Compound & Case & Theory & Theoretical smallest direct gap [eV] \\
\hline
Al$_5$InTe$_3$Se$_3$ & free-standing 2D crystal, +2% equibiaxial in-plane strain & HSE06@PBE & 2.271 \\